Pca2₁ Hf0.5Zr0.5O2 with Sc on 9.38% and P on 9.38% of the cation sites, zero stress, single Hf13Zr13Sc3P3O64 SQS, single domain, axis 1 ∥ long axis, axis 3 ∥ P (fluorite reference)
functional: DFT-PBEsol
remark: not checked against measurements
elastic stiffness constant C44: 65 GPa
elastic stiffness constant C55: 48 GPa
elastic stiffness constant C66: 74 GPa

polar o-HfO2 co-doped with cation-site La (12.5%) and anion-site F (6.25%), zero stress, single Hf28La4O60F4 SQS, single domain, axis 1 ∥ long axis, axis 3 ∥ P (fluorite reference)
functional: r²SCAN+rVV10
remark: not checked against measurements
elastic stiffness constant C44: 83 GPa
elastic stiffness constant C55: 84 GPa
elastic stiffness constant C66: 107 GPa

HfO2 in the polar orthorhombic Pca2_1 structure with Sr replacing 3.12% of the cations and O vacancies on 1.56% (compensating) and 3.12% (uncompensated) of the O sites, zero stress, single Hf31SrO61 SQS, single domain, axis 1 ∥ long axis, axis 3 ∥ P (fluorite reference)
functional: r²SCAN+rVV10
remark: not checked against measurements
elastic stiffness constant C44: 91 GPa
elastic stiffness constant C55: 87 GPa
elastic stiffness constant C66: 123 GPa

Pca2₁ Hf0.5Zr0.5O2 with Ca on 3.12% and Ta on 6.25% of the cation sites, zero stress, single Zr15Hf14Ta2CaO64 SQS, single domain, axis 1 ∥ long axis, axis 3 ∥ P (fluorite reference)
functional: DFT-PBEsol
remark: not checked against measurements
elastic stiffness constant C44: 84 GPa
elastic stiffness constant C55: 86 GPa
elastic stiffness constant C66: 124 GPa

Pca2₁ HfO2 with Y on 9.38% and V on 9.38% of the cation sites, zero stress, single Hf26Y3V3O64 SQS, single domain, axis 1 ∥ long axis, axis 3 ∥ P (fluorite reference)
functional: hybrid DFT (HSE06)
remark: not checked against measurements; the polar phase is strongly distorted
elastic stiffness constant C44: 56 GPa
elastic stiffness constant C55: 11 GPa
elastic stiffness constant C66: 69 GPa

HfO2:Sn (Pca2₁, Sn on 6.25% of cation sites), Hf30Sn2O64 SQS (one configuration), (001) film, in-plane strain 0% biaxial, single domain, long axis labelled 1, polarization axis labelled 3 with its sense taken from the fluorite parent
functional: DFT (r2SCAN)
remark: not checked against measurements
elastic stiffness constant C44: 96 GPa
elastic stiffness constant C55: 84 GPa
elastic stiffness constant C66: 132 GPa

polar orthorhombic HfO2 (space group 29) with cation-site Ho at 18.8% and compensating O vacancies on 4.69% of the O sublattice, zero stress, single Hf26Ho6O61 SQS, single domain, axis 1 ∥ long axis, axis 3 ∥ P (fluorite reference)
functional: DFT (r2SCAN)
remark: not checked against measurements; the polar phase is strongly distorted
elastic stiffness constant C44: 75 GPa
elastic stiffness constant C55: 60 GPa
elastic stiffness constant C66: 82 GPa

polar orthorhombic (Pca21) HfO2 with Sr on 3.12% of the cation sites and Nb on 6.25% of the cation sites, stress-free, one quasi-random Hf29Nb2SrO64 cell, single domain, axis 1 the long one and 3 along the polarization as counted from fluorite
functional: DFT (r2SCAN)
remark: not checked against measurements
elastic stiffness constant C44: 92 GPa
elastic stiffness constant C55: 87 GPa
elastic stiffness constant C66: 129 GPa